{"compound": "SnGeSi10", "space_group": "Cm, monoclinic", "system": "-3% biaxial strain in the (100) plane", "method": "r2SCAN", "remark": "doubtful", "energy relative to the unstrained structure [meV/atom]": 26.87}
{"compound": "ordered Mo0.875W0.125", "space_group": "Im-3m, cubic", "system": "-2% uniaxial strain along [001]", "method": "PBEsol", "energy relative to the unstrained structure [meV/atom]": 8.715, "stress along the uniaxial loading direction (positive for tension) [GPa]": -8.784}
{"compound": "ordered Sn1.5Ge0.5C", "space_group": "P3m1, trigonal", "system": "-2.4% biaxial strain in the (0001) plane", "method": "PET-MAD-S 1.6 (machine-learned potential)", "energy relative to the unstrained structure [meV/atom]": 12.73, "average in-plane stress (tensile positive) [GPa]": -4.387}
{"compound": "InGaSe2", "space_group": "R3m", "system": "-2.4% biaxial strain in the (0001) plane", "method": "PBEsol+D3(BJ)", "energy relative to the unstrained structure [meV/atom]": 9.998, "average in-plane stress (tensile positive) [GPa]": -2.657}
{"compound": "ordered Cd0.75Zn0.25S", "space_group": "Cm, monoclinic", "system": "+2.4% uniaxial strain along [100]", "method": "Stillinger-Weber (force field)", "energy relative to the unstrained structure [meV/atom]": 4.177, "stress along the uniaxial loading direction (positive for tension) [GPa]": 2.381}
{"compound": "AgCuSn", "space_group": "I4/mmm, tetragonal", "system": "-1.2% uniaxial strain along [110]", "method": "PET-OMAD-S (machine-learned potential)", "energy relative to the unstrained structure [meV/atom]": 0.657, "stress along the uniaxial loading direction (positive for tension) [GPa]": -1.030}
{"compound": "Nb3ZrCN3", "space_group": "Pm, monoclinic", "system": "-2.4% biaxial strain in the (001) plane", "method": "CHGNet 0.3.0 (machine-learned potential)", "energy relative to the unstrained structure [meV/atom]": 13.24, "average in-plane stress (tensile positive) [GPa]": -7.864}
{"compound": "ordered W0.5Mo0.5Si2", "space_group": "P2, monoclinic", "system": "+3% biaxial strain in the (001) plane, other dimensions held", "method": "LDA", "remark": "doubtful: it includes the strain energy of another functional's geometry", "energy relative to the unstrained structure [meV/atom]": 49.80}
{"compound": "α-lithium aluminate", "space_group": "R-3m, rhombohedral", "system": "-0.5% uniaxial strain along [0001]", "method": "PET-OMat-S (machine-learned potential)", "energy relative to the unstrained structure [meV/atom]": 0.159, "stress along the uniaxial loading direction (positive for tension) [GPa]": -1.212}
{"compound": "SnSi2O6", "space_group": "C2/c", "system": "+0.5% biaxial strain in the (100) plane", "method": "PBEsol", "energy relative to the unstrained structure [meV/atom]": 0.291, "average in-plane stress (tensile positive) [GPa]": 1.091}
{"compound": "W6MoN7", "space_group": "Cm", "system": "+1% uniaxial strain along [010]", "method": "SevenNet-l3i5 (machine-learned potential)", "energy relative to the unstrained structure [meV/atom]": 0.951, "stress along the uniaxial loading direction (positive for tension) [GPa]": 2.834}
{"compound": "Ni3Sn2Bi2", "space_group": "Cm", "system": "-3% biaxial strain in the (010) plane, other dimensions held", "method": "LDA", "energy relative to the unstrained structure [meV/atom]": 26.86, "average in-plane stress (tensile positive) [GPa]": -8.587}
{"compound": "Cd2Zn3SeTe4", "space_group": "R3m", "system": "-0.8% uniaxial strain along [1-100]", "method": "MACE-MPA-0 (machine-learned potential)", "energy relative to the unstrained structure [meV/atom]": 0.293, "stress along the uniaxial loading direction (positive for tension) [GPa]": -0.374}
{"compound": "ordered Sn0.5Ge0.5", "space_group": "I-4m2, tetragonal", "system": "-1% uniaxial strain along [110]", "method": "GFN1-xTB (tight binding)", "energy relative to the unstrained structure [meV/atom]": 0.775, "stress along the uniaxial loading direction (positive for tension) [GPa]": -1.218}
{"compound": "Sc5Al2P7", "space_group": "C2/m, monoclinic", "system": "+2% biaxial strain in the (010) plane", "method": "PET-OMAD-S (machine-learned potential)", "energy relative to the unstrained structure [meV/atom]": 10.25, "average in-plane stress (tensile positive) [GPa]": 4.417}
{"compound": "ordered Hf0.5Ti0.5N", "space_group": "P4/mmm, tetragonal", "system": "-1% biaxial strain in the (001) plane", "method": "PET-OMAD-S (machine-learned potential)", "energy relative to the unstrained structure [meV/atom]": 4.475, "average in-plane stress (tensile positive) [GPa]": -6.979}
{"compound": "SnGeSeTe", "space_group": "R3m, rhombohedral", "system": "+3% biaxial strain in the (0001) plane, other dimensions held", "method": "MACE-MPA-0 (machine-learned potential)", "energy relative to the unstrained structure [meV/atom]": 12.98, "average in-plane stress (tensile positive) [GPa]": 2.296}
{"compound": "CoNi3Si8", "space_group": "Cmmm, orthorhombic", "system": "-0.8% uniaxial strain along [010]", "method": "PET-MAD-S 1.6 (machine-learned potential)", "energy relative to the unstrained structure [meV/atom]": 0.466, "stress along the uniaxial loading direction (positive for tension) [GPa]": -1.477}
{"compound": "2H-WSe2", "space_group": "P63/mmc", "system": "-1.2% uniaxial strain along [0001]", "method": "optB88-vdW", "energy relative to the unstrained structure [meV/atom]": 0.473, "stress along the uniaxial loading direction (positive for tension) [GPa]": -0.601}
{"compound": "WMoN2", "space_group": "P63/mmc", "system": "+0.75% biaxial strain in the (0001) plane", "method": "PET-OMat-S (machine-learned potential)", "energy relative to the unstrained structure [meV/atom]": 2.625, "average in-plane stress (tensile positive) [GPa]": 5.448}
{"compound": "ScCu2InO4", "space_group": "P-3m1, trigonal", "system": "+3% biaxial strain in the (0001) plane, other dimensions held", "method": "MACE-MPA-0 (machine-learned potential)", "energy relative to the unstrained structure [meV/atom]": 17.36, "average in-plane stress (tensile positive) [GPa]": 6.325}
{"compound": "Ba4Hf3ZrO10S2", "space_group": "P4mm", "system": "+2% biaxial strain in the (001) plane", "method": "MACE-MPA-0 (machine-learned potential)", "energy relative to the unstrained structure [meV/atom]": 11.39, "average in-plane stress (tensile positive) [GPa]": 5.270}
{"compound": "Ga2Al2N3P", "space_group": "Cm, monoclinic", "system": "+1.2% uniaxial strain along [010]", "method": "MACE-MPA-0 (machine-learned potential)", "energy relative to the unstrained structure [meV/atom]": 0.965, "stress along the uniaxial loading direction (positive for tension) [GPa]": 1.899}
{"compound": "cubic perovskite RbZnF3", "space_group": "Pm-3m", "system": "+2.25% shear strain between [110] and [001]", "method": "PBEsol", "energy relative to the unstrained structure [meV/atom]": 0.838, "shear stress component [GPa]": 0.859}
{"compound": "CoPtSi2", "space_group": "P21", "system": "-3% biaxial strain in the (001) plane, other dimensions held", "method": "MACE-MPA-0 (machine-learned potential)", "energy relative to the unstrained structure [meV/atom]": 39.00, "average in-plane stress (tensile positive) [GPa]": -18.35}
{"compound": "TaNbAsP", "space_group": "Pmm2, orthorhombic", "system": "-1.5% biaxial strain in the (001) plane", "method": "r2SCAN", "energy relative to the unstrained structure [meV/atom]": 9.144, "average in-plane stress (tensile positive) [GPa]": -5.701}
{"compound": "R8 silicon", "space_group": "R-3, rhombohedral", "system": "-1% biaxial strain in the (0001) plane", "method": "PBEsol", "energy relative to the unstrained structure [meV/atom]": 2.127, "average in-plane stress (tensile positive) [GPa]": -1.937}
{"compound": "ordered AlP0.5As0.5", "space_group": "R3m, rhombohedral", "system": "+1.2% biaxial strain in the (0001) plane", "method": "GFN1-xTB (tight binding)", "energy relative to the unstrained structure [meV/atom]": 2.719, "average in-plane stress (tensile positive) [GPa]": 1.654}
{"compound": "Ag3Cu3Sn2", "space_group": "Pm, monoclinic", "system": "-1% uniaxial strain along [001]", "method": "PET-OMat-S (machine-learned potential)", "energy relative to the unstrained structure [meV/atom]": 0.197, "stress along the uniaxial loading direction (positive for tension) [GPa]": -0.401}
{"compound": "α-manganese sulfate", "system": "+2.4% uniaxial strain along [010]", "method": "SevenNet-0 (machine-learned potential)", "energy relative to the unstrained structure [meV/atom]": 1.352, "stress along the uniaxial loading direction (positive for tension) [GPa]": 1.533}
{"compound": "In3GaO6", "space_group": "R3", "system": "+3% biaxial strain in the (0001) plane", "method": "PET-OMat-S+D3(BJ) (machine-learned potential)", "energy relative to the unstrained structure [meV/atom]": 21.75, "average in-plane stress (tensile positive) [GPa]": 9.222}
{"compound": "CdZnS2", "space_group": "P63mc", "system": "-1% biaxial strain in the (10-10) plane", "method": "MACE-MPA-0+D3(BJ) (machine-learned potential)", "energy relative to the unstrained structure [meV/atom]": 1.430, "average in-plane stress (tensile positive) [GPa]": -1.030}